compound; space group; case; method; remark; relative energy E_rel (reference: R3m ordering) [meV/atom]
YAlN2; Cm; Pm order with 50% unlike pairs; PBE; -; 0.003
Cd2SeTe; Ima2, orthorhombic; -; revTPSS; doubtful: it includes the strain energy of another functional's geometry; -1.810
GaAl3As3Sb; Imm2, orthorhombic; -; GFN1-xTB (tight binding); -; -7.934
Li2GaAlGe2; Ima2; -; PBE+D3; doubtful: it includes the strain energy of another functional's geometry; -0.206
Al2PSb; Ima2, orthorhombic; -; SevenNet-0+D3(BJ) (machine-learned potential); -; -4.622
Cs2CdSeSO6; R-3m, rhombohedral; R-3m configuration, 100% heteroatomic pairs; LDA; doubtful: it includes the strain energy of another functional's geometry; 2.109
Ga2PSb; F-43m, cubic; -; PBEsol; -; 0.299
GaAlP2; Ima2; -; GFN1-xTB (tight binding); -; -1.918
B2NP; R3m, rhombohedral; Pm configuration, 50% heteroatomic pairs; r²SCAN; doubtful: it includes the strain energy of another functional's geometry; 0.008
TiSiC2; Pm, monoclinic; Pm configuration, 67% heteroatomic pairs; PBE; doubtful: it includes the strain energy of another functional's geometry; 47.91
GaAlAs2; F-43m; -; PBEsol; -; 0.009
CuAu-ordered GaAlN2; P-4m2, tetragonal; -; MACE-MPA-0 (machine-learned potential); -; -0.727